Simulation summary

| formula | symmetry | system | theory | remark | result | experimental value |
|---|---|---|---|---|---|---|
| HgZn2STe2 | I-4m2 | - | DFT (r2SCAN) | - | largest normal-mode wavenumber at the simulation cell's Brillouin-zone center 252.0 cm-1 | - |
| Br₆VZr | P3̄1m | pressurized to 1.5 GPa | HSE06+D3(BJ) | - | largest normal-mode wavenumber at the simulation cell's Brillouin-zone center 296.8 cm-1; largest atomic spin magnetic moment 2.540 μB | - |
| PbSSe | Pmn2₁ | - | hybrid DFT (HSE06) | - | largest normal-mode wavenumber at the simulation cell's Brillouin-zone center 398.7 cm-1 | - |
| BaAl2SiSe6 | P1 | - | DFT (r2SCAN) | - | largest normal-mode wavenumber at the simulation cell's Brillouin-zone center 439.2 cm-1 | - |
| AsGa₂In₂P₃ | C2 | - | DFT (PBEsol) | - | largest normal-mode wavenumber at the simulation cell's Brillouin-zone center 359.9 cm-1; mixing energy relative to InGaP₂ and InGaAs₂ in the I4̄2d structure 3.276 meV/atom | - |
| At₂CsFr | P4/mmm | - | DFT (PBEsol) | - | largest normal-mode wavenumber at the simulation cell's Brillouin-zone center 54.56 cm-1; mixing energy relative to FrAt and CsAt in the Pm3̄m structure 0.908 meV/atom | - |
| AuLuPd₂ | C2/m | - | PET-OMat-S (machine-learned potential) | - | largest normal-mode wavenumber at the simulation cell's Brillouin-zone center 162.7 cm-1 | - |
| Ac2Se2Te | P-3m1 | - | DFT (PBEsol) | - | largest normal-mode wavenumber at the simulation cell's Brillouin-zone center 166.3 cm-1 | - |
| CrPdFe2Ni2 | Imm2 | - | DFT (r2SCAN) | not the ground state | largest normal-mode wavenumber at the simulation cell's Brillouin-zone center 386.6 cm-1 | - |
| NiO | Cmcm | - | DFT (r2SCAN) | - | largest normal-mode wavenumber at the simulation cell's Brillouin-zone center 528.2 cm-1; largest atomic spin magnetic moment 1.610 μB | NiO (Fm-3m): ordered moment = 2 μB (for Ni, bulk) |
| Sc2SiO2 | I4/mmm | - | MACE-MPA-0 (machine-learned potential) | - | largest normal-mode wavenumber at the simulation cell's Brillouin-zone center 655.1 cm-1 | - |
| chalcopyrite AsGa₂P | I4̄2d | - | DFT (r2SCAN) | - | largest normal-mode wavenumber at the simulation cell's Brillouin-zone center 369.2 cm-1 | - |
| CoGa2Se4 | I-42m | -1.5% biaxial strain in the (001) plane | hybrid DFT (HSE06) | - | largest normal-mode wavenumber at the simulation cell's Brillouin-zone center 302.1 cm-1; largest atomic spin magnetic moment 2.582 μB; energy difference ΔE with respect to the unstrained lattice 2.811 meV/atom; mean in-plane stress σ∥ (positive = tensile) -1.293 GPa | - |
| InGaAsP | R3m | - | DFT (PBEsol) | - | largest normal-mode wavenumber at the simulation cell's Brillouin-zone center 366.6 cm-1; mixing energy relative to InGaP₂ and InGaAs₂ in the R3̄m structure 16.42 meV/atom | - |
| NiPdV₄ | P2/m | - | SevenNet-0 (machine-learned potential) | - | largest normal-mode wavenumber at the simulation cell's Brillouin-zone center 243.9 cm-1 | - |
| Nb₂Ni | C2/m | - | DFT (PBEsol) | doubtful: the cells may differ in a second way, such as a distortion that only some of them made, so their differences needn't come from the stated change | largest normal-mode wavenumber at the simulation cell's Brillouin-zone center 262.4 cm-1 | - |
| LiNa₂O₄Ta | Cm | - | DFT (r2SCAN) | - | largest normal-mode wavenumber at the simulation cell's Brillouin-zone center 734.2 cm-1 | - |
| AlCd₂O₂P | Cmc2₁ | - | r2SCAN+D3(BJ) | - | largest normal-mode wavenumber at the simulation cell's Brillouin-zone center 706.5 cm-1 | - |
| P₂SiZn | P4̄m2 | - | DFT (PBEsol) | - | largest normal-mode wavenumber at the simulation cell's Brillouin-zone center 504.3 cm-1 | - |
| BrCl₂In | Cm | - | r2SCAN+D3(BJ) | - | largest normal-mode wavenumber at the simulation cell's Brillouin-zone center 274.3 cm-1 | - |
| BeSTeZn | Pm | - | SG4 | - | largest normal-mode wavenumber at the simulation cell's Brillouin-zone center 530.2 cm-1; mixing energy relative to BeZnTe₂ and BeZnS₂ in the Pmn21 structure 78.06 meV/atom | - |
| O₈Sn₃Ti | Immm | - | DFT (r2SCAN) | - | largest normal-mode wavenumber at the simulation cell's Brillouin-zone center 772.4 cm-1; mixing energy relative to SnO₂ and TiO₂ in the P42/mnm structure 24.08 meV/atom | - |
| NP₅Sr₉ | Cm | - | PET-OMat-S (machine-learned potential) | - | largest normal-mode wavenumber at the simulation cell's Brillouin-zone center 310.2 cm-1 | - |
| I₆KRb₂Y | R3̄ | - | PBEsol+D3(BJ)-ATM | doubtful: it relaxed to a cell whose proportions differ from the given one's by over 8% | largest normal-mode wavenumber at the simulation cell's Brillouin-zone center 170.2 cm-1 | - |